First-principles data

ordered SbCl₁.₅I₁.₅ (P31m)
functional: PBE+D3(BJ)
electron effective mass: 0.47 m₀

Al5In3P2As2Sb4 (Cm)
functional: PBE+D3
electron effective mass: 0.10 m₀